Calculated properties

We ran G0W0@ωB97X-D3(BJ)//ωB97X-D3(BJ) on gaseous Mn(OH)(hfac) (name: (hexafluoroacetylacetonato)(hydroxo)manganese) (remark: not checked against measurements) and found that its IE of occupied level 1, numbered from the top with degenerate levels merged is 10.0 eV, its IE of occupied level 2, numbered from the top with degenerate levels merged is 10.0 eV, its IE of occupied level 3, numbered from the top with degenerate levels merged is 10.3 eV, its IE of occupied level 4, numbered from the top with degenerate levels merged is 10.7 eV, its IE of occupied level 5, numbered from the top with degenerate levels merged is 10.7 eV and its IE of occupied level 6, numbered from the top with degenerate levels merged is 11.0 eV. When gaseous Sb(CF3)2 (name: bis(trifluoromethyl)antimony) is calculated with G0W0@ωB97X-D3(BJ)//ωB97X-D3(BJ) (remark: not checked against measurements), the IE of occupied level 1, numbered from the top with degenerate levels merged is 9.6 eV, the IE of occupied level 2, numbered from the top with degenerate levels merged is 11.0 eV, the IE of occupied level 3, numbered from the top with degenerate levels merged is 11.3 eV, the IE of occupied level 4, numbered from the top with degenerate levels merged is 12.0 eV, the IE of occupied level 5, numbered from the top with degenerate levels merged is 15.3 eV and the IE of occupied level 6, numbered from the top with degenerate levels merged is 15.9 eV. When gaseous NbI3 (name: niobium triiodide) is calculated with G0W0@ωB97X-D3(BJ)//ωB97X-D3(BJ) (remark: not checked against measurements), the IE of occupied level 1, numbered from the top with degenerate levels merged is 7.8 eV, the IE of occupied level 2, numbered from the top with degenerate levels merged is 8.6 eV, the IE of occupied level 3, numbered from the top with degenerate levels merged is 9.7 eV, the IE of occupied level 4, numbered from the top with degenerate levels merged is 10.2 eV, the IE of occupied level 5, numbered from the top with degenerate levels merged is 10.5 eV and the IE of occupied level 6, numbered from the top with degenerate levels merged is 10.7 eV. We ran G0W0@ωB97X-D3(BJ)//ωB97X-D3(BJ) on gaseous HfCl3(acac) (name: (acetylacetonato)trichlorohafnium) (remark: not checked against measurements) and found that its IE of occupied level 1, numbered from the top with degenerate levels merged is 10.0 eV, its IE of occupied level 2, numbered from the top with degenerate levels merged is 10.9 eV, its IE of occupied level 3, numbered from the top with degenerate levels merged is 11.0 eV, its IE of occupied level 4, numbered from the top with degenerate levels merged is 11.5 eV, its IE of occupied level 5, numbered from the top with degenerate levels merged is 11.6 eV and its IE of occupied level 6, numbered from the top with degenerate levels merged is 12.0 eV. When gaseous MoCp2(NH2)2 (name: diamidobis(cyclopentadienyl)molybdenum) is calculated with G0W0@ωB97X-D3(BJ)//ωB97X-D3(BJ) (remark: not checked against measurements), the IE of occupied level 1, numbered from the top with degenerate levels merged is 6.3 eV, the IE of occupied level 2, numbered from the top with degenerate levels merged is 7.3 eV, the IE of occupied level 3, numbered from the top with degenerate levels merged is 9.0 eV, the IE of occupied level 4, numbered from the top with degenerate levels merged is 9.7 eV, the IE of occupied level 5, numbered from the top with degenerate levels merged is 9.8 eV and the IE of occupied level 6, numbered from the top with degenerate levels merged is 10.1 eV. When gaseous AlMe(NMe3) (name: methyl(trimethylamine)aluminium) is calculated with G0W0@ωB97X-D3(BJ)//ωB97X-D3(BJ), the IE of occupied level 1, numbered from the top with degenerate levels merged is 6.4 eV. We ran G0W0@ωB97X-D3(BJ)//ωB97X-D3(BJ) on gaseous IrH2F (name: fluorodihydridoiridium) (remark: not checked against measurements) and found that its IE of occupied level 1, numbered from the top with degenerate levels merged is 9.7 eV, its IE of occupied level 2, numbered from the top with degenerate levels merged is 10.2 eV, its IE of occupied level 3, numbered from the top with degenerate levels merged is 13.5 eV, its IE of occupied level 4, numbered from the top with degenerate levels merged is 13.7 eV, its IE of occupied level 5, numbered from the top with degenerate levels merged is 14.6 eV and its IE of occupied level 6, numbered from the top with degenerate levels merged is 15.5 eV. When gaseous CuF(vtms) (name: fluoro(vinyltrimethylsilane)copper) is calculated with G0W0@ωB97X-D3(BJ)//ωB97X-D3(BJ) (remark: not checked against measurements), the IE of occupied level 1, numbered from the top with degenerate levels merged is 9.3 eV, the IE of occupied level 2, numbered from the top with degenerate levels merged is 9.8 eV, the IE of occupied level 3, numbered from the top with degenerate levels merged is 9.9 eV, the IE of occupied level 4, numbered from the top with degenerate levels merged is 10.5 eV, the IE of occupied level 5, numbered from the top with degenerate levels merged is 10.6 eV and the IE of occupied level 6, numbered from the top with degenerate levels merged is 11.0 eV. We ran G0W0@ωB97X-D3(BJ)//ωB97X-D3(BJ) on gaseous VO2 (name: vanadium dioxide) (remark: not checked against measurements) and found that its IE of occupied level 1, numbered from the top with degenerate levels merged is 9.1 eV, its IE of occupied level 2, numbered from the top with degenerate levels merged is 10.5 eV, its IE of occupied level 3, numbered from the top with degenerate levels merged is 11.4 eV, its IE of occupied level 4, numbered from the top with degenerate levels merged is 11.6 eV, its IE of occupied level 5, numbered from the top with degenerate levels merged is 11.8 eV and its IE of occupied level 6, numbered from the top with degenerate levels merged is 12.4 eV. We ran G0W0@ωB97X-D3(BJ)//ωB97X-D3(BJ) on gaseous YCp2 (name: bis(cyclopentadienyl)yttrium) (remark: not checked against measurements) and found that its IE of occupied level 1, numbered from the top with degenerate levels merged is 4.9 eV, its IE of occupied level 2, numbered from the top with degenerate levels merged is 8.6 eV, its IE of occupied level 3, numbered from the top with degenerate levels merged is 9.0 eV, its IE of occupied level 4, numbered from the top with degenerate levels merged is 12.6 eV, its IE of occupied level 5, numbered from the top with degenerate levels merged is 13.0 eV and its IE of occupied level 6, numbered from the top with degenerate levels merged is 13.4 eV. When gaseous Br2 (name: bromine) is calculated with G0W0@ωB97X-D3(BJ)//ωB97X-D3(BJ), the IE of occupied level 1, numbered from the top with degenerate levels merged is 10.6 eV, the IE of occupied level 2, numbered from the top with degenerate levels merged is 12.9 eV and the IE of occupied level 3, numbered from the top with degenerate levels merged is 14.4 eV. We ran G0W0@ωB97X-D3(BJ)//ωB97X-D3(BJ) on gaseous LaCl2(SH) (name: dichloro(sulfanyl)lanthanum) (remark: not checked against measurements) and found that its IE of occupied level 1, numbered from the top with degenerate levels merged is 9.9 eV, its IE of occupied level 2, numbered from the top with degenerate levels merged is 10.1 eV, its IE of occupied level 3, numbered from the top with degenerate levels merged is 11.4 eV, its IE of occupied level 4, numbered from the top with degenerate levels merged is 11.7 eV, its IE of occupied level 5, numbered from the top with degenerate levels merged is 11.9 eV and its IE of occupied level 6, numbered from the top with degenerate levels merged is 12.3 eV. We ran G0W0@ωB97X-D3(BJ)//ωB97X-D3(BJ) on gaseous ReO2H (name: hydridodioxorhenium) (remark: not checked against measurements; a ground state's spin is unsure) and found that its IE of occupied level 1, numbered from the top with degenerate levels merged is 10.1 eV, its IE of occupied level 2, numbered from the top with degenerate levels merged is 11.1 eV, its IE of occupied level 3, numbered from the top with degenerate levels merged is 12.2 eV, its IE of occupied level 4, numbered from the top with degenerate levels merged is 12.3 eV, its IE of occupied level 5, numbered from the top with degenerate levels merged is 12.5 eV and its IE of occupied level 6, numbered from the top with degenerate levels merged is 12.9 eV. We ran G0W0@ωB97X-D3(BJ)//ωB97X-D3(BJ) on gaseous NiH(dmap) (name: (1-dimethylamino-2-propoxo)hydridonickel) (remark: not checked against measurements) and found that its IE of occupied level 1, numbered from the top with degenerate levels merged is 8.7 eV, its IE of occupied level 2, numbered from the top with degenerate levels merged is 9.2 eV, its IE of occupied level 3, numbered from the top with degenerate levels merged is 9.3 eV, its IE of occupied level 4, numbered from the top with degenerate levels merged is 9.6 eV, its IE of occupied level 5, numbered from the top with degenerate levels merged is 9.7 eV and its IE of occupied level 6, numbered from the top with degenerate levels merged is 10.2 eV. We ran G0W0@ωB97X-D3(BJ)//ωB97X-D3(BJ) on gaseous SiCl(NHMe) (name: chloro(methylamido)silicon) and found that its IE of occupied level 1, numbered from the top with degenerate levels merged is 9.5 eV, its IE of occupied level 2, numbered from the top with degenerate levels merged is 10.3 eV, its IE of occupied level 3, numbered from the top with degenerate levels merged is 11.8 eV, its IE of occupied level 4, numbered from the top with degenerate levels merged is 12.1 eV, its IE of occupied level 5, numbered from the top with degenerate levels merged is 13.4 eV and its IE of occupied level 6, numbered from the top with degenerate levels merged is 14.5 eV. We ran G0W0@ωB97X-D3(BJ)//ωB97X-D3(BJ) on gaseous TiCl3(NMe2) (name: trichloro(dimethylamido)titanium) (remark: not checked against measurements) and found that its IE of occupied level 1, numbered from the top with degenerate levels merged is 9.8 eV, its IE of occupied level 2, numbered from the top with degenerate levels merged is 11.3 eV, its IE of occupied level 3, numbered from the top with degenerate levels merged is 11.7 eV, its IE of occupied level 4, numbered from the top with degenerate levels merged is 12.2 eV, its IE of occupied level 5, numbered from the top with degenerate levels merged is 12.4 eV and its IE of occupied level 6, numbered from the top with degenerate levels merged is 12.7 eV. We ran G0W0@ωB97X-D3(BJ)//ωB97X-D3(BJ) on gaseous NbCl4(NCO) (name: tetrachloro(isocyanato)niobium) (remark: not checked against measurements) and found that its IE of occupied level 1, numbered from the top with degenerate levels merged is 11.2 eV, its IE of occupied level 2, numbered from the top with degenerate levels merged is 11.5 eV, its IE of occupied level 3, numbered from the top with degenerate levels merged is 12.0 eV, its IE of occupied level 4, numbered from the top with degenerate levels merged is 12.3 eV, its IE of occupied level 5, numbered from the top with degenerate levels merged is 13.0 eV and its IE of occupied level 6, numbered from the top with degenerate levels merged is 13.4 eV. We ran G0W0@ωB97X-D3(BJ)//ωB97X-D3(BJ) on gaseous ReH4 (name: rhenium tetrahydride) (remark: not checked against measurements) and found that its IE of occupied level 1, numbered from the top with degenerate levels merged is 7.8 eV, its IE of occupied level 2, numbered from the top with degenerate levels merged is 8.4 eV, its IE of occupied level 3, numbered from the top with degenerate levels merged is 9.5 eV, its IE of occupied level 4, numbered from the top with degenerate levels merged is 12.1 eV, its IE of occupied level 5, numbered from the top with degenerate levels merged is 12.3 eV and its IE of occupied level 6, numbered from the top with degenerate levels merged is 13.3 eV. We ran G0W0@ωB97X-D3(BJ)//ωB97X-D3(BJ) on gaseous InMe2(CF3) (name: dimethyl(trifluoromethyl)indium) and found that its IE of occupied level 1, numbered from the top with degenerate levels merged is 10.0 eV. We ran G0W0@ωB97X-D3(BJ)//ωB97X-D3(BJ) on gaseous TiF2 (name: titanium difluoride) (remark: not checked against measurements) and found that its IE of occupied level 1, numbered from the top with degenerate levels merged is 7.9 eV, its IE of occupied level 2, numbered from the top with degenerate levels merged is 9.4 eV, its IE of occupied level 3, numbered from the top with degenerate levels merged is 14.3 eV, its IE of occupied level 4, numbered from the top with degenerate levels merged is 14.7 eV, its IE of occupied level 5, numbered from the top with degenerate levels merged is 15.6 eV and its IE of occupied level 6, numbered from the top with degenerate levels merged is 35.2 eV. We ran G0W0@ωB97X-D3(BJ)//ωB97X-D3(BJ) on gaseous TeCl(SMe) (name: chloro(methanethiolato)tellurium) and found that its IE of occupied level 1, numbered from the top with degenerate levels merged is 8.5 eV. When gaseous MoF5Cl (name: chloropentafluoromolybdenum) is calculated with G0W0@ωB97X-D3(BJ)//ωB97X-D3(BJ) (remark: not checked against measurements), the IE of occupied level 1, numbered from the top with degenerate levels merged is 13.0 eV, the IE of occupied level 2, numbered from the top with degenerate levels merged is 14.2 eV, the IE of occupied level 3, numbered from the top with degenerate levels merged is 15.3 eV, the IE of occupied level 4, numbered from the top with degenerate levels merged is 15.9 eV, the IE of occupied level 5, numbered from the top with degenerate levels merged is 16.4 eV and the IE of occupied level 6, numbered from the top with degenerate levels merged is 17.4 eV. When gaseous BMe2(NSi2H6) (name: (disilylamino)dimethylborane) is calculated with G0W0@ωB97X-D3(BJ)//ωB97X-D3(BJ), the IE of occupied level 1, numbered from the top with degenerate levels merged is 10.4 eV, the IE of occupied level 2, numbered from the top with degenerate levels merged is 11.0 eV, the IE of occupied level 3, numbered from the top with degenerate levels merged is 12.0 eV, the IE of occupied level 4, numbered from the top with degenerate levels merged is 12.2 eV, the IE of occupied level 5, numbered from the top with degenerate levels merged is 12.6 eV and the IE of occupied level 6, numbered from the top with degenerate levels merged is 12.9 eV. When gaseous ZnMeI (name: iodo(methyl)zinc) is calculated with G0W0@ωB97X-D3(BJ)//ωB97X-D3(BJ), the IE of occupied level 1, numbered from the top with degenerate levels merged is 9.8 eV. We ran G0W0@ωB97X-D3(BJ)//ωB97X-D3(BJ) on gaseous SiCl3I (name: trichloroiodosilane) and found that its IE of occupied level 1, numbered from the top with degenerate levels merged is 10.5 eV, its IE of occupied level 2, numbered from the top with degenerate levels merged is 11.9 eV, its IE of occupied level 3, numbered from the top with degenerate levels merged is 12.1 eV, its IE of occupied level 4, numbered from the top with degenerate levels merged is 12.6 eV, its IE of occupied level 5, numbered from the top with degenerate levels merged is 13.2 eV and its IE of occupied level 6, numbered from the top with degenerate levels merged is 14.4 eV. We ran G0W0@ωB97X-D3(BJ)//ωB97X-D3(BJ) on gaseous FeOCl2 (name: dichlorooxoiron) (remark: not checked against measurements) and found that its IE of occupied level 1, numbered from the top with degenerate levels merged is 11.3 eV, its IE of occupied level 2, numbered from the top with degenerate levels merged is 11.6 eV, its IE of occupied level 3, numbered from the top with degenerate levels merged is 12.0 eV, its IE of occupied level 4, numbered from the top with degenerate levels merged is 12.1 eV, its IE of occupied level 5, numbered from the top with degenerate levels merged is 12.1 eV and its IE of occupied level 6, numbered from the top with degenerate levels merged is 12.3 eV. When gaseous CH2I2 (name: diiodomethane) is calculated with G0W0@ωB97X-D3(BJ)//ωB97X-D3(BJ), the IE of occupied level 1, numbered from the top with degenerate levels merged is 9.5 eV, the IE of occupied level 2, numbered from the top with degenerate levels merged is 9.9 eV, the IE of occupied level 3, numbered from the top with degenerate levels merged is 10.0 eV, the IE of occupied level 4, numbered from the top with degenerate levels merged is 10.2 eV, the IE of occupied level 5, numbered from the top with degenerate levels merged is 12.9 eV and the IE of occupied level 6, numbered from the top with degenerate levels merged is 13.8 eV. We ran G0W0@ωB97X-D3(BJ)//ωB97X-D3(BJ) on gaseous F2 (name: fluorine) and found that its IE of occupied level 1, numbered from the top with degenerate levels merged is 15.8 eV and its IE of occupied level 2, numbered from the top with degenerate levels merged is 19.6 eV. We ran G0W0@ωB97X-D3(BJ)//ωB97X-D3(BJ) on gaseous MoClBr (name: bromochloromolybdenum) (remark: not checked against measurements) and found that its IE of occupied level 1, numbered from the top with degenerate levels merged is 8.7 eV, its IE of occupied level 2, numbered from the top with degenerate levels merged is 9.1 eV, its IE of occupied level 3, numbered from the top with degenerate levels merged is 9.8 eV, its IE of occupied level 4, numbered from the top with degenerate levels merged is 10.9 eV, its IE of occupied level 5, numbered from the top with degenerate levels merged is 11.2 eV and its IE of occupied level 6, numbered from the top with degenerate levels merged is 11.5 eV. We ran G0W0@ωB97X-D3(BJ)//ωB97X-D3(BJ) on gaseous LaH(NEtMe)2 (name: bis(ethylmethylamido)hydridolanthanum) (remark: not checked against measurements) and found that its IE of occupied level 1, numbered from the top with degenerate levels merged is 7.6 eV, its IE of occupied level 2, numbered from the top with degenerate levels merged is 8.0 eV, its IE of occupied level 3, numbered from the top with degenerate levels merged is 8.2 eV, its IE of occupied level 4, numbered from the top with degenerate levels merged is 10.0 eV, its IE of occupied level 5, numbered from the top with degenerate levels merged is 12.2 eV and its IE of occupied level 6, numbered from the top with degenerate levels merged is 12.3 eV. When gaseous SnH(OH)2 (name: hydridodihydroxotin) is calculated with G0W0@ωB97X-D3(BJ)//ωB97X-D3(BJ) (remark: not checked against measurements), the IE of occupied level 1, numbered from the top with degenerate levels merged is 8.9 eV, the IE of occupied level 2, numbered from the top with degenerate levels merged is 11.3 eV, the IE of occupied level 3, numbered from the top with degenerate levels merged is 11.5 eV, the IE of occupied level 4, numbered from the top with degenerate levels merged is 11.7 eV, the IE of occupied level 5, numbered from the top with degenerate levels merged is 11.9 eV and the IE of occupied level 6, numbered from the top with degenerate levels merged is 12.4 eV. When gaseous VO(OiPr)3 (name: triisopropoxooxovanadium) is calculated with G0W0@ωB97X-D3(BJ)//ωB97X-D3(BJ) (remark: not checked against measurements), the IE of occupied level 1, numbered from the top with degenerate levels merged is 9.8 eV, the IE of occupied level 2, numbered from the top with degenerate levels merged is 10.3 eV, the IE of occupied level 3, numbered from the top with degenerate levels merged is 10.8 eV, the IE of occupied level 4, numbered from the top with degenerate levels merged is 11.2 eV, the IE of occupied level 5, numbered from the top with degenerate levels merged is 12.4 eV and the IE of occupied level 6, numbered from the top with degenerate levels merged is 12.8 eV.